Calculated properties

r2SCAN gives cubic CaZrF6 (space group Fm-3m) (+2.4% biaxial strain in the (001) plane, other dimensions held) a static dielectric constant κ of 5.7.